| crystal | symmetry | case | functional | density of states within about 0.4 eV of the Fermi energy [states/eV per atom] |
|---|---|---|---|---|
| rhombohedral intermetallic Mg$_4$PdAg$_2$ | R$\bar{3}$m, no. 166 | Hg$_{Ag}$, 1 in 8 | PBEsol | 0.319 |